{"compound": "MgPb₃Se₅Sn", "space_group": "Cm", "method": "hybrid DFT (HSE06)", "energy of mixing from MgPb4Se5 and MgSn4Se5 in the C2/m structure [meV/atom]": -0.965}